Computed values

Within DFT-r2SCAN, Ir2 Ni2 Re1 W1 (P2_1/m, #11) is found to have a formation energy of -0.16 eV/atom.

Gd(OH)2Cl·H2O (P21/m) was studied in r2SCAN+rVV10, where its formation energy equals -1.88 eV/atom.

Al1 Be1 Cs1 P2 (I-4m2, #119) was studied in DFT-r2SCAN, where its formation energy equals -0.67 eV/atom.

Mg1 Mn1 Ni6 (Fm-3m, #225) was studied in DFT-r2SCAN, where its formation energy equals -0.11 eV/atom.

Se2 Ta6 Te1 (C2/m, #12) was studied in r2SCAN+rVV10, where its formation energy equals -0.44 eV/atom.

Hg1 Pd1 S2 (P2_1/c, #14) was studied in r2SCAN+rVV10, where its formation energy equals -0.35 eV/atom.

Within DFT-r2SCAN, Ru3 S2 Sn2 (R-3m, #166) is found to have a formation energy of -0.29 eV/atom.

Cd1 Mn1 O3 (R-3, #148) was studied in DFT-PBE, where its formation energy equals -1.45 eV/atom.